Computed values

Ca2MgInO (space group P4/mmm) / r²SCAN+D3(BJ) (remark: doubtful: the cell and its end members may not have kept one structure) / energy of mixing from Ca3InO and Mg3InO in the Pm-3m structure -17.27 meV/atom